Calculated properties

KAlF<sub>4</sub> [I-4m2]
functional: PW91
calculated smallest direct gap: 6.489 eV